Simulation summary

## substitutional Co at a lattice site 4.6 Å below the stepped Ir(211) surface
RPBE on rescaled rev-vdW-DF2 geometries results
remark: the same calculation in rev-vdW-DF2 missed its lab check on pure metals
substitution energy (Co taken from ferromagnetic solid Co, Ir returned to solid Ir): 0.11 eV

## stepped Ru(10-15) slab with one Cu-for-Ru substitution in its topmost atomic plane
BEEF-vdW on rescaled rev-vdW-DF2 geometries results
remark: the same calculation in rev-vdW-DF2 missed its lab check on pure metals
substitution energy (Cu taken from solid Cu, Ru returned to solid Ru): -0.34 eV
segregation energy (from the like site 3.9 Å deep, negative if this site is favored): -1.14 eV

## Ru in place of one Si atom 4.5 Å below the Si-terminated hexagonal MoSi2(10-11) surface
RPBE on rescaled rev-vdW-DF2 geometries results
remark: the same calculation in rev-vdW-DF2 missed its lab check on pure metals
substitution energy (Ru taken from solid Ru, Si returned to solid Si): 2.05 eV

## one titanium atom incorporated on the silicon sublattice of CoSi at 0.6 Å below the Co/Si-terminated (100) face
RPBE on rescaled rev-vdW-DF2 geometries results
remark: the same calculation in rev-vdW-DF2 missed its lab check on pure metals; the clean slab may be magnetic
substitution energy (Ti taken from solid Ti, Si returned to solid Si): 0.00 eV

## nitrogen replacing one ruthenium atom in the topmost atomic plane of the aluminum/ruthenium-terminated (110) surface of RuAl, N moves off-site on relaxation
r²SCAN+rVV10 on rescaled rev-vdW-DF2 geometries results
remark: the same calculation in rev-vdW-DF2 missed its lab check on pure metals; the slab may have a lower magnetic state
substitution energy (N taken from gaseous NH3 minus 3/2 H2, Ru returned to solid Ru): 1.19 eV
segregation energy (from the like site 4.2 Å deep, negative if this site is favored): -1.75 eV

## Pt in place of one Si atom in the top plane of the Ru/Si-terminated CsCl-type RuSi(110) surface
BEEF-vdW on rescaled rev-vdW-DF2 geometries results
remark: the same calculation in rev-vdW-DF2 missed its lab check on pure metals
substitution energy (Pt taken from solid Pt, Si returned to solid Si): 1.29 eV
segregation energy (from the like site 4.2 Å deep, negative if this site is favored): -1.27 eV

## one Sb atom filling a single Si vacancy in the top atomic layer of the Si-terminated (011) facet of PtSi, lattice parameters b < a < c
r²SCAN+rVV10 on rescaled rev-vdW-DF2 geometries results
remark: the same calculation in rev-vdW-DF2 missed its lab check on pure metals
substitution energy (Sb taken from gaseous SbH3 minus 3/2 H2, Si returned to solid Si): -2.07 eV
segregation energy (from the like site 5.1 Å deep, negative if this site is favored): -2.33 eV

## substitutional Sb on the Ni site 4.4 Å below the Ni-terminated δ-Ni2Si(100) surface, lattice parameters b < a < c
r²SCAN+rVV10 on rescaled rev-vdW-DF2 geometries results
remark: the same calculation in rev-vdW-DF2 missed its lab check on pure metals; the clean slab may be magnetic; run without spin, though it may be magnetic
substitution energy (Sb taken from gaseous SbH3 minus 3/2 H2, Ni returned to ferromagnetic solid Ni): 2.70 eV